Simulation summary

1. LiReO3 (space group R3c), neutral Re vacancy, 40-atom cell: r2SCAN+SOC density of states within about 0.4 eV of the Fermi level 0.309 states/eV per atom